First-principles data

## Pu2OBr8 (space group Immm)
r²SCAN+rVV10 results
electron DOS effective mass: 7.9 m₀
conduction band effective density of states Nc at room temperature: 5.5e+20 per cm³
energy of the next same-spin conduction band above the lowest conduction band: 0.06 eV
hole effective mass: 7.4 m₀
m*_DOS,h: 7.7 m₀
effective valence band density of states (300 K): 5.4e+20 per cm³

## BaIrO3 (space group P63/mmc)
r2SCAN meta-GGA results
occupation n_5p per Ba atom: 5.9
EF-referenced center of mass of the occupied Ba 5p partial DOS: -12.45 eV
occupation n_5d per Ir atom: 6.7
EF-referenced center of mass of the occupied Ir 5d partial DOS: -4.00 eV
occupation n_2p per O atom: 4.9
EF-referenced center of mass of the occupied O 2p partial DOS: -4.13 eV

## TiMo5Ga2 (space group P-4m2)
r2SCAN meta-GGA results
Ti 3d PDOS at EF (states/eV/Ti atom): 0.94
Mo 4d PDOS at EF (states/eV/Mo atom): 0.54
Ga 4s PDOS at EF (states/eV/Ga atom): 0.031
Ga 4p PDOS at EF (states/eV/Ga atom): 0.19

## C10H6CdN12 (space group I41/amd)
r²SCAN+rVV10 results
occupation n_4d per Cd atom: 10
band center ε_4d − E_VBM of occupied Cd states: -5.88 eV
occupation n_2p per C atom: 2.6
band center ε_2p − E_VBM of occupied C states: -5.21 eV
occupation n_2p per N atom: 3.5
band center ε_2p − E_VBM of occupied N states: -3.62 eV